Simulation summary

Compound & Space group & System & Method & Remark & Result \\
\hline
Mg-Rh-Ni compound Mg4RhNi & No. 123 & - & GGA-PBEsol & - & lowest optical phonon at the zone centre (negative if imaginary) 71.53 cm⁻¹ \\
CsSnSb (cesium tin antimonide) & No. 186 & (11-20) surface, 4.5 Å film & WC & doubtful: it includes the strain energy of another functional's geometry & surface energy 0.3 J/m2 \\
Ir-Zn-In compound IrZnIn2 & No. 194 & neutral V(In) center, 32-atom cell, from the pure elements & r2SCAN+SOC & doubtful: it includes the strain energy of another functional's geometry & formation energy 0.0 eV \\
orthorhombic barium vanadium sulfide & - & (010) surface, 17.1 Å film & GGA-PBEsol & - & mean distance to the nearest neighbour 2.434 Å; distance between the film's outermost nuclei 15.34 Å; shortest distance between two atoms 2.185 Å \\